First-principles data

| compound | symmetry | case | functional | remark | electron affinity [eV] | expt. |
|---|---|---|---|---|---|---|
| ZnTe | - | (110) face, film thickness 8.7 Å | hybrid DFT (HSE06) | - | 3.14 | ZnTe (zincblende, F-43m): electron affinity = 3.53 eV (300 K) |
| MgScAlO4 | No. 160 | (11-20) face, film thickness 4.9 Å | DFT-PBE | - | 1.93 | - |
| Y2Se3 | No. 166 | 2D sheet, layer count 2 | HSE03 | - | 4.56 | - |
| InGa4P3As2 | Cm | (010) surface, 5.9 Å film | DFT-PBEsol | - | 4.90 | - |
| Li2SnN2 | No. 164 | (11-20) face, film thickness 8.1 Å | hybrid DFT (HSE06) | - | 3.31 | - |
| AsSbSTe2 | R3m | sheet, 3 layers | PBE+D3 | doubtful | 3.93 | - |
| TiO2 | No. 62 | (001) face, film thickness 9.0 Å | DFT-PBEsol | - | 4.00 | TiO2 (rutile, P42/mnm): electron affinity = 4 eV (single crystal, derived from Au barrier height, assuming effective mass 9 m0, Au Schottky barrier) |
| ordered CdS0.5Se0.5 | No. 186 | (10-10) face, film thickness 7.3 Å | DFT-PBEsol | - | 4.61 | - |
| Y2O3 | No. 167 | (0001) face, film thickness 10.0 Å | PBE0@PBE | - | 0.68 | Y2O3 (Ia-3): electron affinity = 1.84 eV |
| delafossite LaCuO2 | No. 166 | (11-20) face, film thickness 7.6 Å | DFT-PBEsol | - | 1.55 | - |
| ordered In0.5Ga0.5S | No. 156 | 2D sheet, layer count 4 | hybrid DFT (HSE06) | doubtful | 4.77 | - |
| trigonal LiNbO3 | - | (11-20) face, film thickness 5.1 Å | HSE06@PBE | - | 2.01 | LiNbO3 (R3c): electron affinity = 1.5 eV |
| Zn3S2Se | No. 44 | (100) face, film thickness 3.8 Å | DFT (LDA) | - | 3.46 | - |
| WSeTe | - | 2D sheet | PW91 | doubtful | 4.03 | - |
| PdSeS | No. 14 | (010) face, film thickness 5.7 Å | DFT-PBEsol | - | 4.68 | - |
| InTe | P-6m2 | sheet, 2 layers | DFT (LDA) | doubtful | 4.34 | - |
| ordered In0.5Al0.5P | No. 160 | (11-20) face, film thickness 9.9 Å | DFT-PBE | - | 4.20 | - |
| cubic Li2S | - | (110) face, film thickness 8.1 Å | DFT-PBEsol | - | 1.82 | - |
| stishovite (SiO2) | - | (001) face, film thickness 6.7 Å | DFT-PBE | - | 4.58 | SiO2 (amorphous): electron affinity = 0.9 eV (298 K) |
| ordered Mg0.5Zn0.5O | No. 40 | (100) face, film thickness 4.9 Å | DFT-PBE | - | 3.53 | - |
| AlAs | - | (110) face, film thickness 6.0 Å | DFT (r2SCAN) | - | 4.96 | AlAs (zincblende, F-43m): electron affinity = 3.5 eV (298 K) |
| YScInN3 | No. 44 | (010) face, film thickness 9.5 Å | DFT-PBE | - | 2.60 | - |
| Na2HgO2 | - | (110)-oriented slab, thickness of about 7 Å, with substitution of the outermost Hg by Ca | PBE+D3(BJ) | - | 1.68 | - |
| ordered NaCl0.6Br0.4 | No. 12 | (100) face, film thickness 13.6 Å | DFT-PBEsol | - | 2.01 | - |
| ordered AlAs0.75Sb0.25 | No. 8 | (010) face, film thickness 6.2 Å | HSE06@PBE | doubtful: the step to a band edge, which was taken from another method's bands, may not hold here | 4.79 | - |
| Bi2O2ClBr | P21/m | sheet, 1 layer | PBEsol+D3(BJ) | - | 4.78 | - |
| ordered PbS0.8Se0.2 | No. 139 | (110) face, film thickness 11.8 Å | DFT (LDA) | - | 3.69 | - |
| beta-GaS | - | 2D sheet, layer count 2 | HSE06@PBE | - | 3.67 | - |
| ordered WSe0.5Te1.5 | No. 12 | 2D sheet, layer count 2 | HSE06@PBE | - | 3.17 | - |
| LaYO3 | No. 12 | (001) face, film thickness 17.2 Å | DFT (LDA) | - | 1.75 | - |
| NaSbO2 | No. 15 | (001) face, film thickness 10.9 Å | vdW-DF-cx | - | 3.01 | - |
| InAlPAs | No. 160 | (11-20) face, film thickness 8.1 Å | DFT-PBEsol | - | 4.10 | - |